Computed values

| Formula | Case | Method | Remark | Result |
|---|---|---|---|---|
| non-crystalline SiO₂ with 4.1 surface OH groups per square nanometer | reaction [C2H3O2]* + Hf(MeCp)2Me2 → Me* + [C2H3O2]Hf(MeCp)2Me (Hf(MeCp)2Me2 = dimethylbis(methylcyclopentadienyl)hafnium) at a full inhibitor layer of acetic acid (bound by AcOH + OH* → C2H3O2* + H2O; 3.4 per nm²), less one molecule per cell,, 1.45 nm² periodic slab model | rev-vdW-DF2//r2SCAN+rVV10 | not checked against measurements; one patch of a glass that a learned potential made; the slab has a lower form | reaction energy from the separated reactants to the adsorbed products -1.64 eV; reaction energy including product desorption, relative to the separated reactants -0.75 eV |
| reaction Hf(CH3NCH2)(N(CH3)2)3* → Hf(N(CH3)2)3* + CH3NCH2* on Hf/N-terminated HfN(100) | - | rev-vdW-DF2 | this method puts whole depositions too far uphill; the program warned about an electronic state | surface reaction energy ΔE, each adsorbate in its own cell 0.69 eV |
| Ru(0001) + 4.0 F nm⁻² (terrace) | etch step *RuO2F + *F → RuO2F2(g) (the Ru is an adatom, and takes F from the terrace), in-plane supercell area: 1.01 nm2 | RPBE//r2SCAN+rVV10 | not checked against measurements; a structure isn't fully relaxed | energy of reaction forming the adsorbed product, lowest-energy structure found 0.57 eV; desorption energy of the gaseous product relative to its most stable adsorbed state found 2.75 eV |
| SiBrCl₃(ads) → SiCl₃(ads) + Br(ads) on Si-terminated Mo₅Si₃(110) | - | r2SCAN+rVV10//rev-vdW-DF2 | not checked against measurements | surface reaction energy ΔE, each adsorbate in its own cell -1.76 eV |